- C$_{11}$H$_{9}$AgCl$_{4}$N$_{2}$O$_{2}$ (space group #4): r2SCAN+rVV10 electron density of states mass 19 m_e, effective density of conduction states at 300 K 2e+21 per cm³, distance to the next conduction band 0.00 eV, hole mass 10 m_e, hole density of states mass 8.1 m_e, effective density of valence states at 300 K 5.8e+20 per cm³
- Ag$_{2}$GeS$_{3}$ (space group #44): DFT-r2SCAN distance to the next valence band 0.52 eV
- InTa$_{3}$Se$_{6}$ (space group #193): r2SCAN+rVV10 width of hyperbolic range 0.00 eV, mean interband ε2 from 800 to 2500 nm 1.1
- Mn$_{2}$RhN (space group #160): DFT-r2SCAN nearest neighbours (Mn–N) 2.03 Å, nearest neighbours (Mn–Rh) 2.64 Å
- Ti$_{2}$CAs (space group #194): DFT-r2SCAN states at the Fermi level per eV per atom of its element (Ti 3d) 0.87, states at the Fermi level per eV per atom of its element (C 2p) 0.15, states at the Fermi level per eV per atom of its element (As 4s) 0.013, states at the Fermi level per eV per atom of its element (As 4p) 0.58
- CsAsO$_{3}$ (space group #14): DFT-r2SCAN distance to the next valence band 0.00 eV
- C$_{18}$H$_{14}$Cl$_{4}$CuN$_{4}$O$_{10}$ (space group #2): r2SCAN+rVV10 electrons per atom (filled shells, Cu 3d) 9.2, band centre from the valence band top (filled shells, Cu 3d) -2.32 eV, electrons per atom (filled shells, C 2p) 2.3, band centre from the valence band top (filled shells, C 2p) -5.86 eV, electrons per atom (filled shells, O 2p) 4.7, band centre from the valence band top (filled shells, O 2p) -4.35 eV
- CaAg$_{10}$In$_{2}$ (space group #69): DFT-r2SCAN plasma frequency 5.38 eV, rms Fermi velocity 8.72 ×10⁵ m/s, resistivity times mean free path 15.8 ×10⁻¹⁶ Ω m², lowest plasma frequency 5.20 eV, highest plasma frequency 5.65 eV, resistivity times mean free path along best axis 14.5 ×10⁻¹⁶ Ω m²
- Sr2MnTe2F2 (space group P-4m2): DFT-r2SCAN volume 24.6 Å³ per atom
- Mg$_{3}$Pd$_{4}$Zn$_{4}$ (space group #139): DFT-r2SCAN colour CIELAB (L*) 86, colour CIELAB (a*) 3, colour CIELAB (b*) 15, colour CIELAB (C*) 16
- Tl3CeSb2Te6 (space group C2/m): r2SCAN+rVV10 electrons per atom (filled shells, Tl 6s) 1.9, band centre from the valence band top (filled shells, Tl 6s) -5.17 eV, electrons per atom (filled shells, Tl 6p) 1.1, electrons per atom (filled shells, Ce 5d) 1.8, electrons per atom (filled shells, Ce 4f) 1.2, band centre from the valence band top (filled shells, Ce 4f) -0.12 eV
- C$_{13}$H$_{14}$N$_{2}$O$_{4}$ (space group #4): r2SCAN+rVV10 electron density of states mass 9.7 m_e, effective density of conduction states at 300 K 7.5e+20 per cm³, distance to the next conduction band 0.00 eV, hole mass 3.6 m_e, hole density of states mass 3.7 m_e, effective density of valence states at 300 K 1.8e+20 per cm³
- BaGdCuSe3 (space group Cmcm): r2SCAN+rVV10 mean Bader charge (Ba) 1.45 e, mean Bader charge (Gd) 1.83 e, mean Bader charge (Cu) 0.30 e, mean Bader charge (Se) -1.19 e
- Sr$_{3}$Zn$_{8}$Al$_{3}$ (space group #71): DFT-r2SCAN plasma frequency 3.87 eV, rms Fermi velocity 5.25 ×10⁵ m/s, resistivity times mean free path 18.9 ×10⁻¹⁶ Ω m², lowest plasma frequency 2.83 eV, highest plasma frequency 4.91 eV, resistivity times mean free path along best axis 12.4 ×10⁻¹⁶ Ω m²
- Ta$_{3}$Mo$_{5}$ (space group #71): DFT-r2SCAN absorption of a small sphere in water (400 to 700 nm) 11 μm²/μm³, absorption of a small sphere in water (700 to 1350 nm) 4.0 μm²/μm³
- Na$_{3}$NbF$_{8}$ (space group #15): DFT-r2SCAN nearest neighbours (Nb–F) 1.99 Å, nearest neighbours (Na–F) 2.22 Å
- K$_{3}$Cr$_{11}$S$_{18}$ (space group #12): DFT-r2SCAN theoretical least direct gap slope with log volume 0.84 eV, log moment slope with log volume 0.32, hydrostatic bulk modulus 58.1 GPa
- CaPdF6 (space group P-31c): DFT-r2SCAN elastic constant (C11) 35.8 GPa, elastic constant (C12) 13.5 GPa, elastic constant (C13) 21.5 GPa, elastic constant (C33) 58.9 GPa, elastic constant (C44) 27.0 GPa, elastic constant (C15) -10.2 GPa
- La2Ir4CuP3 (space group P-4m2): DFT-r2SCAN permittivity at 633 nm (ε1) 8.6, permittivity at 633 nm (ε2) 21
- C$_{12}$H$_{12}$O$_{3}$SeW (space group #2): r2SCAN+rVV10 electron effective mass 10.00 electron masses
- Rb$_{2}$U$_{2}$HfTe$_{6}$ (space group #12): r2SCAN+rVV10 volume 39.1 Å³ per atom
- InGa$_{2}$Sn$_{3}$ (space group #224): DFT-r2SCAN interband ε2 (3 eV) 14, interband ε2 (5 eV) 2.9
- LaScCo$_{4}$B$_{4}$ (space group #123): DFT-r2SCAN volume 11.6 Å³ per atom
- Sr3Sc2O5Se (space group P4/mmm): DFT-r2SCAN electron effective mass 0.65 electron masses
- CaCuP$_{2}$O$_{7}$ (space group #2): DFT-r2SCAN hole mass (at 16° from [110]) 20 m_e, hole mass (at 19° from c) 26 m_e, hole mass (at 19° from [1−10]) 43 m_e
- VSF$_{3}$ (space group #14): r2SCAN+U largest spin moment within a sphere 1.37 μB, best other order less best altermagnet -11 meV per magnetic atom
- HfCuSn (space group P63mc): DFT-r2SCAN wavelength (dip in reflectance) 390 nm, reflectance (dip in reflectance) 43 %
- Rb$_{2}$PbGe$_{2}$S$_{6}$ (space group #15): r2SCAN+rVV10 electrons per atom (filled shells, Rb 4p) 6.0, band centre from the valence band top (filled shells, Rb 4p) -10.11 eV, electrons per atom (filled shells, Pb 6s) 2.0, band centre from the valence band top (filled shells, Pb 6s) -6.36 eV, electrons per atom (filled shells, Pb 6p) 1.4, electrons per atom (filled shells, Ge 4s) 1.2
- C$_{8}$H$_{8}$FNO$_{2}$ (space group #14): DFT-HSE06 theoretical least direct gap 5.11 eV, theoretical band gap with spin-orbit coupling 4.95 eV
- CaMnAs2O7 (space group P21/c): r2SCAN+U shear modulus 31.1 GPa, Young's modulus 81.3 GPa, Poisson ratio 0.31, density 3.89 g/cm³, hydrostatic bulk modulus 67.5 GPa, universal anisotropy index 2.1
- Na$_{4}$NiIn$_{3}$O$_{8}$ (space group #166): r2SCAN+U site moments (Ni) 1.36 μB
- Ti$_{2}$RuPt (space group #63): DFT-r2SCAN plasma frequency 3.65 eV, rms Fermi velocity 3.30 ×10⁵ m/s, resistivity times mean free path 13.1 ×10⁻¹⁶ Ω m², lowest plasma frequency 2.99 eV, highest plasma frequency 3.97 eV, resistivity times mean free path along best axis 10.8 ×10⁻¹⁶ Ω m²